Simulation summary

At the r2SCAN level, intermetallic TmZn12 (#139) shows an unscreened plasma energy ħω_pl of 6.0 eV, an rms Fermi velocity √⟨v_F²⟩ of 1.09 ×10⁶ m/s, a N_↑(E_F) + N_↓(E_F) of 0.17 per eV per atom, an EPC constant λ of 0.29, a transport EPC parameter of 0.30 and a λ_tr-weighted median phonon energy of 11 meV. According to r2SCAN, intermetallic YPt4Au (#216) has an unscreened plasma energy ħω_pl of 5.3 eV, an rms Fermi velocity √⟨v_F²⟩ of 0.66 ×10⁶ m/s, a N_↑(E_F) + N_↓(E_F) of 0.43 per eV per atom, an EPC constant λ of 0.56, a transport EPC parameter of 0.59 and a λ_tr-weighted median phonon energy of 6.2 meV. At the r2SCAN level, intermetallic La5Ru2 (#15) shows an unscreened plasma energy ħω_pl of 2.0 eV, an rms Fermi velocity √⟨v_F²⟩ of 0.22 ×10⁶ m/s, a logarithmic moment ω_ln of the Eliashberg function of 7.3 meV, an α²F(ω)/ω-weighted RMS phonon energy of 8.5 meV, an EPC constant λ × second moment of the phonon energy ⟨ω²⟩ of 63 meV² and a median phonon energy weighted by α²F(ω)/ω of 7.4 meV. At the r2SCAN level, YAg2Si2 (yttrium silver silicide) (#139) shows an unscreened plasma energy ħω_pl of 4.4 eV, an rms Fermi velocity √⟨v_F²⟩ of 0.86 ×10⁶ m/s, a logarithmic moment ω_ln of the Eliashberg function of 18 meV, an α²F(ω)/ω-weighted RMS phonon energy of 24 meV, an EPC constant λ × second moment of the phonon energy ⟨ω²⟩ of 120 meV² and a median phonon energy weighted by α²F(ω)/ω of 16 meV. At the PBEsol + spin-orbit coupling level, intermetallic SrRh2Sn2 (#129) shows a plasma frequency along the a axis of 4.1 eV and a plasma frequency ω_p along c of 2.3 eV. At the PBEsol + spin-orbit coupling level, ScPt5Si (scandium platinum silicide) (#123) shows a plasma frequency along the a axis of 4.3 eV and a plasma frequency ω_p along c of 3.2 eV. At the r2SCAN level, TbNi4B (terbium nickel boride) (#191) shows a plasma frequency along the a axis of 2.9 eV and a plasma frequency ω_p along c of 4.9 eV. According to PBEsol + spin-orbit coupling, B2 TiOs (Pm-3m) has an unscreened plasma energy ħω_pl of 4.3 eV, an rms Fermi velocity √⟨v_F²⟩ of 0.73 ×10⁶ m/s, a logarithmic moment ω_ln of the Eliashberg function of 26 meV, an α²F(ω)/ω-weighted RMS phonon energy of 30 meV, an EPC constant λ × second moment of the phonon energy ⟨ω²⟩ of 85 meV² and a median phonon energy weighted by α²F(ω)/ω of 30 meV. At the r2SCAN level, Y3Ag4Ge4 (yttrium silver germanide) (#71) shows an unscreened plasma energy ħω_pl of 3.0 eV, an rms Fermi velocity √⟨v_F²⟩ of 0.58 ×10⁶ m/s, a logarithmic moment ω_ln of the Eliashberg function of 11 meV, an α²F(ω)/ω-weighted RMS phonon energy of 14 meV, an EPC constant λ × second moment of the phonon energy ⟨ω²⟩ of 50 meV² and a median phonon energy weighted by α²F(ω)/ω of 13 meV. According to r2SCAN, SmCuCd (P-62m) has a plasma frequency along the a axis of 3.4 eV and a plasma frequency ω_p along c of 5.0 eV. According to r2SCAN, Hf2AsP (P63/mmc) has an unscreened plasma energy ħω_pl of 3.1 eV, an rms Fermi velocity √⟨v_F²⟩ of 0.57 ×10⁶ m/s, a logarithmic moment ω_ln of the Eliashberg function of 15 meV, an α²F(ω)/ω-weighted RMS phonon energy of 21 meV, an EPC constant λ × second moment of the phonon energy ⟨ω²⟩ of 81 meV² and a median phonon energy weighted by α²F(ω)/ω of 14 meV. At the r2SCAN level, intermetallic Y2RuIrIn (#44) shows an unscreened plasma energy ħω_pl of 3.3 eV, an rms Fermi velocity √⟨v_F²⟩ of 0.42 ×10⁶ m/s, a N_↑(E_F) + N_↓(E_F) of 0.52 per eV per atom, an EPC constant λ of 0.45, a transport EPC parameter of 0.42 and a λ_tr-weighted median phonon energy of 13 meV. According to PBEsol + spin-orbit coupling, intermetallic Ba2Ga7Sn (#115) has an unscreened plasma energy ħω_pl of 5.1 eV, an rms Fermi velocity √⟨v_F²⟩ of 0.92 ×10⁶ m/s, a N_↑(E_F) + N_↓(E_F) of 0.27 per eV per atom, an EPC constant λ of 0.40, a transport EPC parameter of 0.41 and a λ_tr-weighted median phonon energy of 10 meV. According to r2SCAN, LaRhSi2 (lanthanum rhodium silicide) (#63) has a plasma frequency along the a axis of 5.0 eV, a b-axis plasma energy of 2.7 eV and a plasma frequency ω_p along c of 5.7 eV. According to r2SCAN, intermetallic SmPtAl (#62) has a plasma frequency along the a axis of 3.5 eV, a b-axis plasma energy of 3.7 eV and a plasma frequency ω_p along c of 2.7 eV. According to r2SCAN, CsCl-type YTl has an unscreened plasma energy ħω_pl of 4.3 eV, an rms Fermi velocity √⟨v_F²⟩ of 0.53 ×10⁶ m/s, a logarithmic moment ω_ln of the Eliashberg function of 8.1 meV, an α²F(ω)/ω-weighted RMS phonon energy of 10 meV, an EPC constant λ × second moment of the phonon energy ⟨ω²⟩ of 37 meV² and a median phonon energy weighted by α²F(ω)/ω of 7.3 meV. According to r2SCAN, ScGe (scandium germanide) (#141) has a plasma frequency along the a axis of 3.3 eV and a plasma frequency ω_p along c of 2.1 eV. According to r2SCAN, CaCu5-type YCu5 has a plasma frequency along the a axis of 4.9 eV and a plasma frequency ω_p along c of 7.9 eV. At the r2SCAN level, Rh2As (Fm-3m) shows an unscreened plasma energy ħω_pl of 6.3 eV, an rms Fermi velocity √⟨v_F²⟩ of 0.83 ×10⁶ m/s, a logarithmic moment ω_ln of the Eliashberg function of 17 meV, an α²F(ω)/ω-weighted RMS phonon energy of 20 meV, an EPC constant λ × second moment of the phonon energy ⟨ω²⟩ of 66 meV² and a median phonon energy weighted by α²F(ω)/ω of 16 meV. At the PBEsol + spin-orbit coupling level, Ni2ZrSb (nickel zirconium antimonide) (#194) shows a plasma frequency along the a axis of 3.5 eV and a plasma frequency ω_p along c of 1.7 eV. At the r2SCAN level, intermetallic Ca2Zn3Ga (#8) shows an unscreened plasma energy ħω_pl of 4.2 eV, an rms Fermi velocity √⟨v_F²⟩ of 0.62 ×10⁶ m/s, a logarithmic moment ω_ln of the Eliashberg function of 13 meV, an α²F(ω)/ω-weighted RMS phonon energy of 15 meV, an EPC constant λ × second moment of the phonon energy ⟨ω²⟩ of 76 meV² and a median phonon energy weighted by α²F(ω)/ω of 13 meV. According to PBEsol + spin-orbit coupling, intermetallic Y3RhAu2In3 (#189) has an unscreened plasma energy ħω_pl of 3.4 eV, an rms Fermi velocity √⟨v_F²⟩ of 0.39 ×10⁶ m/s, a N_↑(E_F) + N_↓(E_F) of 0.62 per eV per atom, an EPC constant λ of 0.48, a transport EPC parameter of 0.64 and a λ_tr-weighted median phonon energy of 8.2 meV. According to PBEsol, CrIr3 (Pm-3m) has a spin-resolved plasma frequency (majority channel) of 6.6 eV, a majority-spin DOS at E_F of 0.50 per eV per atom, a λ (majority spin) of 0.51, a majority-spin transport electron-phonon coupling constant of 0.57, a ħω_p (minority spin) of 3.9 eV and a minority-spin DOS at E_F of 0.18 per eV per atom. According to r2SCAN, Zr3C2N (#164) has a plasma frequency along the a axis of 5.6 eV and a plasma frequency ω_p along c of 4.1 eV. According to r2SCAN, Co3NiSi8 (cobalt nickel silicide) (#221) has an unscreened plasma energy ħω_pl of 5.9 eV, an rms Fermi velocity √⟨v_F²⟩ of 0.84 ×10⁶ m/s, a N_↑(E_F) + N_↓(E_F) of 0.24 per eV per atom, a transport EPC parameter of 0.29, a λ_tr-weighted median phonon energy of 35 meV and a ħω_ph at 50% of cumulative ρ(77 K) of 19 meV. According to PBEsol + spin-orbit coupling, Pt2CuIn (P4/mmm) has a plasma frequency along the a axis of 4.2 eV and a plasma frequency ω_p along c of 5.7 eV. According to PBEsol + spin-orbit coupling, ordered Hf0.5Zr0.5C (#166) has an unscreened plasma energy ħω_pl of 3.2 eV, an rms Fermi velocity √⟨v_F²⟩ of 0.63 ×10⁶ m/s, a N_↑(E_F) + N_↓(E_F) of 0.12 per eV per atom, an EPC constant λ of 0.16, a transport EPC parameter of 0.18 and a λ_tr-weighted median phonon energy of 58 meV. According to PBEsol, intermetallic NiPt3 (#65) has a spin-resolved plasma frequency (majority channel) of 5.2 eV, a majority-spin DOS at E_F of 0.39 per eV per atom, a λ (majority spin) of 0.25, a majority-spin transport electron-phonon coupling constant of 0.26, a ħω_p (minority spin) of 5.3 eV and a minority-spin DOS at E_F of 1.29 per eV per atom. According to r2SCAN, LaIr3B2 (lanthanum iridium boride) (#191) has an unscreened plasma energy ħω_pl of 4.0 eV, an rms Fermi velocity √⟨v_F²⟩ of 0.52 ×10⁶ m/s, a N_↑(E_F) + N_↓(E_F) of 0.30 per eV per atom, an EPC constant λ of 0.86, a transport EPC parameter of 0.97 and a λ_tr-weighted median phonon energy of 7.3 meV. At the r2SCAN level, ZrTc2 (P63/mmc) shows a plasma frequency along the a axis of 3.9 eV and a plasma frequency ω_p along c of 4.2 eV. At the PBEsol level, Ni2FeO4 (nickel iron oxide) (#227) shows a ħω_p (minority spin) of 1.9 eV, a minority-spin DOS at E_F of 0.40 per eV per atom, a λ_ep (minority spin) of 1.11 and a λ_tr (minority spin) of 1.15. According to r2SCAN, Zr5Te4 (I4/m) has an unscreened plasma energy ħω_pl of 2.5 eV, an rms Fermi velocity √⟨v_F²⟩ of 0.30 ×10⁶ m/s, a N_↑(E_F) + N_↓(E_F) of 0.67 per eV per atom, an EPC constant λ of 0.43, a transport EPC parameter of 0.45 and a λ_tr-weighted median phonon energy of 15 meV.